Computed values

We ran LDA on Ga2Sn4BiAs (Aem2) (+2.4% biaxial strain in the (001) plane) and found that its density of states within about 0.4 eV of the Fermi level is 0.180 states/eV per atom.
When ZnNiCo2Mg4 (R-3m, #166) is calculated with HSE03, the volume is 16 Å³ per atom.
We ran HSE06 on MgCd3O (Pm-3m, #221) and found that its volume is 20 Å³ per atom.
We ran PBEsol on YFeSn (P4/nmm) (on the lattice of YFeGe) and found that its computed band gap is 0.0 eV.
We ran rev-vdW-DF2 on Ga2SeS (R3m) and found that its volume is 23 Å³ per atom.
We ran PBEsol+SOC on InPu2Si (P4/mmm, #123) (remark: not the ground state) and found that its net magnetic moment is 0.0 μB per atom.
We ran optB88-vdW on AuFeAs4 (P2/m, #10) and found that its density of states within about 0.2 eV of the Fermi level is 0.441 states/eV per atom.
We ran r²SCAN on Sn6SSe4Te (P3m1) (remark: doubtful: the gap is so narrow that the bands may be inverted) and found that its hole mass (harmonic mean over directions) is 0.196 m_e.